With r2SCAN+rVV10, we obtain for RbBr3 (rubidium tribromide) [No. 123] a density of 3.33 g/cm³, an energy above competing phases of 77 meV/atom and a cohesive energy of 2.30 eV/atom.
With PBE, we obtain for AuZrN2 [P63/mmc] a density of 8.76 g/cm³, an energy above competing phases of 470 meV/atom, a cohesive energy of 5.38 eV/atom and a states at Fermi level of 0.97 per eV per atom.
Measurements on PdBe5 (phase not stated) find a density of 4.67 g/cm³ (X-ray density). Calculations on PdBe5 [No. 216] with r2SCAN+rVV10 yield a density of 4.73 g/cm³, a cohesive energy of 4.29 eV/atom and a states at Fermi level of 0.153 per eV per atom.
In experiments on BiTaO4 (phase not stated), the density is 9.149 g/cm³ (from XRD lattice parameters). Calculations on BiTaO4 (bismuth orthotantalate) [No. 88] with r2SCAN yield a density of 9.40 g/cm³ and a cohesive energy of 5.96 eV/atom.
With r2SCAN, we obtain for Rb2BeF6 [Fm-3m] a density of 3.35 g/cm³, an energy above competing phases of 232 meV/atom, a cohesive energy of 3.53 eV/atom and a states at Fermi level of 1.46 per eV per atom.
With r2SCAN, we obtain for SrMnSbF [P4/nmm] a density of 5.32 g/cm³, an energy above competing phases of -44 meV/atom and a cohesive energy of 4.17 eV/atom.
As measured, Ru2Ge3 (Pbcn) has a density of 9.23 g/cm³ (orthorhombic Ru2Ge3 type, X-ray density). With r2SCAN+rVV10, we obtain for orthorhombic Ru2Ge3 a density of 9.27 g/cm³ and a cohesive energy of 5.46 eV/atom.
With r2SCAN, we obtain for IrPtP [F-43m] a density of 15.68 g/cm³, a cohesive energy of 5.75 eV/atom and a states at Fermi level of 0.639 per eV per atom.
With r2SCAN+rVV10, we obtain for SrSbS2F [P21/m] a density of 4.45 g/cm³, an energy above competing phases of 12 meV/atom and a cohesive energy of 4.34 eV/atom.
Calculations on Zr2O2SeS [No. 99] with r2SCAN yield a density of 6.25 g/cm³, an energy above competing phases of 53 meV/atom and a cohesive energy of 6.42 eV/atom.
Calculations on Bi2MgTe4 [R-3m] with r2SCAN yield a density of 6.70 g/cm³, an energy above competing phases of 21 meV/atom and a cohesive energy of 2.67 eV/atom.
Calculations on K2CuTaSe4 [Fddd] with r2SCAN+rVV10 yield a density of 4.66 g/cm³, an energy above competing phases of -9 meV/atom and a cohesive energy of 4.23 eV/atom.